{"formula": "ordered Mg2.5Zn0.5In", "sg": "C2/m", "case": "Pb_In center, 1 out of 8", "xc": "SCAN+rVV10", "remark": "doubtful: it includes the strain energy of another functional's geometry", "substitution energy E_sub [eV]": 0.22}